## Te (001) [Pm-3m], 9.5 Å film
DFT-r2SCAN results
remark: doubtful: the cells may differ in a second way, such as a distortion that only some of them made, so their differences needn't come from the stated change
surface energy γ: 0.17 J m-2

## Al5Ni4Nb (101) [P4/mmm], 8.4 Å film
HISS+SOC results
remark: doubtful: it includes the strain energy of another functional's geometry
surface energy γ: 2.52 J m-2

## SnCuCa (100) [P4/nmm], 4.4 Å film
DFT-PBEsol results
surface energy γ: 0.88 J m-2

## NiPt2Co (100) [I4/mmm], 5.7 Å film
PET-OMat-S (machine-learned potential) results
surface energy γ: 2.15 J m-2

## Pd (0001) [R-3m], 13.6 Å film
DFT-HSE06 results
remark: doubtful: it includes the strain energy of another functional's geometry
surface energy γ: 1.21 J m-2
expt.: Pd (fcc, Fm-3m): mean surface energy = 2.1 J/m²

## TaLaSi3 (11-20) [P6_3/mmc], 9.3 Å film
HSEsol+SOC results
remark: doubtful: it includes the strain energy of another functional's geometry
surface energy γ: 1.92 J m-2

## Mg2Ba3 (101) [P4/mmm], 16.8 Å film
r2SCAN+rVV10 results
surface energy γ: 0.55 J m-2

## PtV2Si2 (100) [P4/mbm], 12.4 Å film
DFT-r2SCAN results
remark: doubtful
surface energy γ: 1.95 J m-2